Computed values

Formula & Space group & Method & Calculated band gap [eV] \\
\hline
In₂SeS₂ & I4₁md & G0W0 with spin-orbit coupling & 3.16 \\
LiH5C3O4 & P21/c & HSE & 6.48 \\